[LAK on r2SCAN geometries] InGaZnO₄ in the amorphous phase, Ga atom (bonded to 4 O; 3.33 Å from the defect) at interstitial H (charge -1; as H on metal; nearest metals Zn at 1.6 Å, Ga at 1.8 Å, Ga at 2.7 Å, In at 3.1 Å and Ga at 3.3 Å) (remark: such values missed their lab check; a learned potential made the glass; usually not the lowest form at this charge): ⁷¹Ga QCC (C_Q) = 7.1 MHz
[r2SCAN on HSE06 geometries] monoclinic gallium(III) oxide, Fe(Ga), charge +1, spin 2, on the Ga site with 6 O at a mean 2.00 Å, about C1 symmetry, nucleus: Fe with 6 O at 1.84 to 2.16 Å, part of the defect and with the most spin (remark: the ground state is unsure): spin density integrated over the atom's Voronoi cell = 3.445 electrons
[r2SCAN on HSE06 geometries] alpha-quartz silica (P3₂21), Tc(Si), charge +2, spin 1/2, about C2 symmetry, nucleus: O with 1 Si at 1.73 Å and 1 Tc at 1.75 Å, 1.75 Å from the atom with the most spin, mean of 2 alike (remark: in a test radical the isotropic part was over 25% off the all-electron value): ¹⁷O isotropic hyperfine coupling constant = -9.49 MHz, ¹⁷O anisotropic hfi parameter (A∥ − a)/2 = -14.2 MHz
[ωB97M-V/C-PCM//B3LYP-D4] the aqueous cleavage of the In-O bond of In(OH)2(H2O)-OGa(OH)2(H2O) (a cluster model of an oxide of In, Ga, Zn or Sn, such as IGZO or ITO) by oxalic acid, 3 further explicit waters, etchant at 1 mol/L, a path on which the metal first binds the new group (remark: this method missed its lab check; the change with temperature is unreliable; the metal has fewer neighbors than in many solids, so may react far more easily than its film; the metal may hold too few waters; ωB97M-V's barriers on metals are below measured ones; forms with a further bridge, which can be much lower, were left out): per-bond log10 TST rate (rate in s⁻¹) for 1 M etchant at T = 80 °C = 0.8